Simulation summary

| compound | theory | areal energy density of the interface [J/m2] |
|---|---|---|
| TaIr/ZnO(000-1) | r2SCAN | 1.59 |
| Pt<sub>2</sub>Si/GaN(10-10) | r2SCAN | 1.20 |
| NbSi<sub>2</sub>/Ge(110) | r2SCAN | 1.28 |
| MgPd/GaN(000-1) | r2SCAN | 1.52 |
| ZrRuSi/SiGe(110) | r2SCAN | 1.10 |
| PdSn<sub>4</sub>/AlGaSb<sub>2</sub>(110) | r2SCAN | 0.47 |
| Zr<sub>5</sub>Ge<sub>3</sub>/GaP(001) | r2SCAN | 0.03 |
| ScNi<sub>2</sub>Ga/Ga<sub>2</sub>AsSb(110) | r2SCAN | 0.25 |
| Na on Cd2SeTe(001) | r2SCAN | -2.76 |
| TiAl3 on Ga2AsSb(001) | r2SCAN | 1.10 |
| TiRh3 on Si(001) | r2SCAN | -0.89 |
| NiBi<sub>2</sub>/AlN(000-1) | r2SCAN | 2.15 |
| ScRu/4H-SiC(0001) | r2SCAN | 1.05 |
| Sb/α-Ga<sub>2</sub>O<sub>3</sub>(0001) | r2SCAN | 1.19 |
| ZrNi<sub>2</sub>Si<sub>2</sub>/4H-SiC(0001) | r2SCAN | 1.44 |
| Ta2Co on ZnSe(001) | r2SCAN | 0.89 |